DFT results

Formula & Symmetry & Case & Functional & Remark & Result \\
\hline
interstitial H in amorphous In-W oxide (In:W = 5:1) & - & 165-atom sample no. 5, Fermi level at the conduction band minimum, against ½H2 & HISS & a learned potential made the glass; the activation energy is too high, to judge by measurements on In-Ga-Zn oxides & ΔEf(min) + ΔEm(long-range) for charge state +1 0.69 eV \\
amorphous SiOₓ with x = 1.5 (modelled as Si44O66) & - & reaction Si-Si + H2 → Si-H + H-Si of one molecule with one Si-Si bond, at one 2.36 Å bond picked for a low transition state, with the attacked Si bonded to 2 O and 2 Si, and the leaving Si to 2 O and 2 Si at angles of 97°, 115° and 117° to the bond & PBE0-D3(BJ) on r2SCAN+rVV10 geometries & the same calculation in r2SCAN+rVV10 missed its lab check on reaction energies; the glass is a bond-switching model & ΔEr with respect to the isolated gas molecule and the empty glass host (exothermic if < 0) 0.51 eV \\
bare α-quartz SiO2(0001), closed by siloxane bridges & - & Al atom (bonded to 2 C and Cl, and to O of the surface) of intact adsorbed AlMe2Cl, coverage 0.70 per nm² & HSE06 ΔSCF on r2SCAN+rVV10 geometries & not checked against measurements & Al 2p3/2 photoelectron binding-energy shift ΔEb, taking Al bonded to 2 C and Cl in gaseous AlCl(CH3)2 as zero -1.44 eV \\
heterobilayer of ZrSSe over HfSe₂, stacked AbC BaC, with atomic planes S, Zr, Se from the bottom up in the upper layer & - & stacking listed bottom to top, anions in uppercase, layers strained to a common in-plane lattice constant & optB86b-vdW & not checked against measurements; sensitive to the choice of valence shells & relative energy ΔE (reference: AbC AcB stacking) -3.64 meV per unit cell; interlayer distance between facing atomic planes 3.054 Å \\
solution-phase oxidation of the Ge-Ge linkage of GeH₂(OH)-GeH₃ (a molecular cluster representing germanium) by H₂O₂ together with NH₃ in water & - & +3 explicit H2O, [preassociated etchant] = 1 M, one-step oxidation & LC-ωPBE-D3(BJ)/SMD//B3LYP-D4 & this method missed its lab check; the change with temperature is unreliable; ωB97M-V's barriers for Ge and SiGe are far above those from measured etch rates & log10(k_Eyring/s⁻¹) per bond at 80 °C with 1 mol/L pre-associated etchant -9.3 \\
gaseous Cr(CO)5(OH2) & - & name: aquapentacarbonylchromium & ωB97M-V//ωB97X-D3(BJ) & - & Cr 3d contribution to the orbital from which the electron is removed in vertical ionisation 70 %; O 2p contribution to the orbital from which the electron is removed in vertical ionisation 17 %; C 2p contribution to the orbital from which the electron is removed in vertical ionisation 10 %; root-mean-square radius of the orbital emptied on vertical ionisation 1.6 Å \\
intermetallic Ni₂Al₃ & P3̄m1 & vacancy-mediated scandium diffusion, occupying the Al lattice site, associated with a missing Al atom & DFT-r2SCAN & - & Bader atomic charge of scandium in the transition-state configuration 1.51 e; m_Sc at the TS 0 Bohr magnetons; transition-state relaxation volume 5.4 Å3; d_min(Sc-Ni) at the TS 2.47 Å; d_min(Sc-Al) at the TS 2.82 Å \\
the reaction Ti(cyclo[CCHCHCHCHCH])(C6H6)* → Ti(C6H6)* + cyclo[CCHCHCHCHCH]* on Si-terminated TiSi(210) (axes b < c < a) & - & - & harmonic transition-state theory on rev-vdW-DF2 & this method missed its lab check on barriers; the saddle has no imaginary mode on a rigid slab & 300 °C reverse rate constant per site at unit coverages, log10(k/s⁻¹) 8.5 \\